formula, space group, theory, volume per atom [A^3/atom]
SnCaBa, "Pnma, #62", r2SCAN+rVV10, 37.5